When InAuO2 [R-3m] (on the lattice of AgInO2) is calculated with GGA-PBEsol (remark: doubtful), the avg. NN distance at the Au site (2 neighbors) is 2.053 angstrom.